First-principles data

According to r²SCAN, Mn6PtAu2 (Fmmm) has a V/N of 15 Å3/atom.

At the r²SCAN level, Ca3 Hg1 Tl1 (#26) shows a V/N of 31 Å3/atom.

Experiment gives SnO (P4/nmm) a formation enthalpy of -280.7 kJ/mol (298 K). According to optB86b-vdW, SnO (tin monoxide) (#148) has an E_f of -1.3 eV atom⁻¹.

According to r²SCAN, Re1 Ru1 V2 (#225) has a bulk modulus B0 of 278 GPa.